We ran RPBE//r2SCAN+rVV10 on an inhibitor layer of butanoic acid (bound by nPrCOOH → C4H7O* + O* + ½ H2) on bare W(110) (1.48 nm² cell) (remark: r2SCAN+rVV10 missed its lab check on layers' densities and losses; the first product reacted further) and found that its reaction energy per added molecule (from 0 to 0.7 per nm²) is -2.34 eV, its reaction energy per added molecule (from 0.7 to 1.3 per nm²) is -2.44 eV, its reaction energy per added molecule (from 1.3 to 2 per nm²) is -2.21 eV, its reaction energy per added molecule (from 2 to 2.7 per nm²) is -2.11 eV, its reaction energy per added molecule (from 2.7 to 3.4 per nm²) is -0.69 eV and its reaction energy per added molecule (from 3.4 to 4 per nm²) is -0.81 eV.
We ran optB88-vdW//r2SCAN+rVV10 on an inhibitor layer of pyrrole (bound by pyrrole → C4H4N* + ½ H2) on pristine (100) surface of TiN (1.78 nm² cell) (remark: r2SCAN+rVV10 missed its lab check on layers' densities and losses) and found that its reaction energy per added molecule (from 0 to 0.6 per nm²) is -1.18 eV, its reaction energy per added molecule (from 0.6 to 1.1 per nm²) is -1.25 eV, its reaction energy per added molecule (from 1.1 to 1.7 per nm²) is -1.17 eV, its reaction energy per added molecule (from 1.7 to 2.2 per nm²) is -1.23 eV, its reaction energy per added molecule (from 2.2 to 3.4 per nm²) is -1.09 eV and its reaction energy per added molecule (from 3.4 to 3.9 per nm²) is -0.72 eV.
When an inhibitor layer of iodoethane (bound by EtI + H* → C2H5* + HI) on a-Al2O3 (7.2 OH/nm²) (1.11 nm² cell) is calculated with rev-vdW-DF2//r2SCAN+rVV10 (remark: r2SCAN+rVV10 missed its lab check on layers' densities and losses; one patch of a glass that a learned potential made; the full layer is unfavourable at 200 °C and 100 Pa; the slab has a lower form), the reaction energy per added molecule (from 3.6 to 4.5 per nm²) is 0.54 eV and the reaction energy per added molecule (from 4.5 to 5.4 per nm²) is 0.91 eV.
When an inhibitor layer of thiophene (bound by thiophene → C4H4S*) on pristine Mo(110) (1.54 nm² cell) is calculated with r2SCAN+rVV10 (remark: this method missed its lab check on layers' densities and losses), the reaction energy per added molecule (from 0 to 0.7 per nm²) is -4.49 eV, the reaction energy per added molecule (from 0.7 to 1.3 per nm²) is -4.52 eV and the reaction energy per added molecule (from 1.3 to 2 per nm²) is -4.44 eV.
We ran optB88-vdW//r2SCAN+rVV10 on an inhibitor layer of butylphosphonic acid (bound by BuPO3H2 → PC4H10O3* + ½ H2) on pristine Cu(111) (1.48 nm² cell) (remark: r2SCAN+rVV10 missed its lab check on layers' densities and losses) and found that its reaction energy per added molecule (from 4 to 4.7 per nm²) is -1.91 eV, its reaction energy per added molecule (from 4.7 to 5.4 per nm²) is -0.60 eV and its reaction energy per added molecule (from 5.4 to 6.1 per nm²) is 0.79 eV.
When an ordered monolayer of the thiol C12H23F3S (R-SH → RS* + H*, R = 12,12,12-trifluorododecyl, H* on a surface anion) on (001) face of bare monoclinic HfO2 is calculated with r2SCAN+rVV10 on rev-vdW-DF2 geometries (remark: not checked against measurements; a small difference, which magnifies errors; at one density or more, includes a rearrangement of the surface), the reaction energy per added molecule (on going from 2.53 to 3.79 per nm², negative if favourable) is -2.7 eV.
When an ordered monolayer of the thiol C12H23F3S (R-SH → RS* + ½ H2, R = 12,12,12-trifluorododecyl) on clean cobalt (0001) surface is calculated with optB88-vdW on rev-vdW-DF2 geometries (remark: not checked against measurements; a small difference, which magnifies errors), the reaction energy per added molecule (on going from 3.17 to 3.81 per nm², negative if favourable) is -2.3 eV and the reaction energy per added molecule (on going from 3.81 to 4.76 per nm², negative if favourable) is -3.4 eV.
We ran r2SCAN+rVV10 on an inhibitor layer of butanal (bound by butanal → C4H8O*) on amorphous MoO3, OH coverage 4.1 nm⁻² (native MoOx model) (1.46 nm² cell) (remark: this method missed its lab check on layers' densities and losses; one patch of a glass that a learned potential made; some protons have moved; this layer may not form) and found that its reaction energy per added molecule (from 0 to 0.7 per nm²) is -0.75 eV, its reaction energy per added molecule (from 0.7 to 1.4 per nm²) is -0.98 eV, its reaction energy per added molecule (from 1.4 to 2 per nm²) is -0.99 eV, its reaction energy per added molecule (from 2 to 2.7 per nm²) is -0.36 eV, its reaction energy per added molecule (from 2.7 to 3.4 per nm²) is -0.51 eV and its reaction energy per added molecule (from 3.4 to 4.1 per nm²) is -0.42 eV.
We ran r2SCAN+rVV10 on an inhibitor layer of trimethoxy(propyl)silane (bound by Si(nPr)(OMe)3 + H* → SiC5H13O2* + CH4O) on amorphous Ta2O5 with 4.7 OH per nm² (1.27 nm² cell) (remark: this method missed its lab check on layers' densities and losses; one patch of a glass that a learned potential made; the slab has a lower form) and found that its reaction energy per added molecule (from 0 to 0.8 per nm²) is -1.30 eV, its reaction energy per added molecule (from 0.8 to 1.6 per nm²) is -1.02 eV and its reaction energy per added molecule (from 1.6 to 2.4 per nm²) is -0.68 eV.
When an ordered monolayer of the aminosilane C16H37NSi (O-H* + R-SiMe2(NMe2) → O-SiMe2R* + HNMe2, R = dodecyl) on α-quartz SiO2(0001) with 9.7 geminal silanols per nm² is calculated with r2SCAN+rVV10 on rev-vdW-DF2 geometries (remark: not checked against measurements; a small difference, which magnifies errors), the reaction energy per added molecule (on going from 1.95 to 2.44 per nm², negative if favourable) is -1.1 eV and the reaction energy per added molecule (on going from 2.44 to 3.25 per nm², negative if favourable) is -0.4 eV.
We ran BEEF-vdW on rev-vdW-DF2 geometries on an ordered monolayer of the thiol C12H26S (R-SH → RS* + ½ H2, R = dodecyl) on bare Pt(111) (remark: not checked against measurements; a small difference, which magnifies errors) and found that its reaction energy per added molecule (on going from 3.75 to 4.28 per nm², negative if favourable) is -1.4 eV and its reaction energy per added molecule (on going from 4.28 to 5.00 per nm², negative if favourable) is -0.1 eV.
We ran optB88-vdW on rev-vdW-DF2 geometries on an ordered monolayer of the carboxylic acid C7H6O2 (R-COOH → RCOO* + ½ H2, R = phenyl) on bare Ru(0001) (remark: not checked against measurements; a small difference, which magnifies errors) and found that its reaction energy per added molecule (on going from 3.17 to 3.97 per nm², negative if favourable) is -2.6 eV and its reaction energy per added molecule (on going from 3.97 to 4.54 per nm², negative if favourable) is -1.7 eV.
We ran r2SCAN+rVV10 on an inhibitor layer of aniline (bound by aniline + OH* → C6H6N* + H2O) on wz-CoO(0001) with 5.7 bridging OH nm⁻², as a model of the native oxide on cobalt (1.40 nm² cell) (remark: this method missed its lab check on layers' densities and losses) and found that its reaction energy per added molecule (from 0 to 0.7 per nm²) is -0.07 eV, its reaction energy per added molecule (from 0.7 to 1.4 per nm²) is -0.07 eV, its reaction energy per added molecule (from 1.4 to 2.1 per nm²) is -0.07 eV, its reaction energy per added molecule (from 2.1 to 2.8 per nm²) is -0.07 eV, its reaction energy per added molecule (from 2.8 to 3.6 per nm²) is 0.30 eV and its reaction energy per added molecule (from 3.6 to 4.3 per nm²) is 0.51 eV.
When an ordered monolayer of the carboxylic acid C13H26O2 (R-COOH → RCOO* + ½ H2, R = dodecyl) on clean tantalum (110) surface is calculated with rev-vdW-DF2 (remark: not checked against measurements; a small difference, which magnifies errors; at one density or more, a carboxylate has bent over, and binds through its carbon too), the reaction energy per added molecule (on going from 3.72 to 4.35 per nm², negative if favourable) is -3.8 eV and the reaction energy per added molecule (on going from 4.35 to 5.21 per nm², negative if favourable) is -0.2 eV.
We ran rev-vdW-DF2 on an ordered monolayer of the thiol C18H38S (R-SH → RS* + H*, R = octadecyl, H* on a surface anion) on bare rutile SnO2(110) (remark: not checked against measurements; sensitive to the slab's thickness; a small difference, which magnifies errors; at one density or more, the slab's gap closes, so charge may pass between its sides) and found that its reaction energy per added molecule (on going from 3.11 to 4.66 per nm², negative if favourable) is -1.6 eV.
We ran optB88-vdW on rev-vdW-DF2 geometries on an ordered monolayer of the thiol C12H26S (R-SH → RS* + ½ H2, R = dodecyl) on clean rhodium (111) surface (remark: not checked against measurements; a small difference, which magnifies errors) and found that its reaction energy per added molecule (on going from 4.02 to 4.60 per nm², negative if favourable) is -2.9 eV and its reaction energy per added molecule (on going from 4.60 to 5.36 per nm², negative if favourable) is -2.0 eV.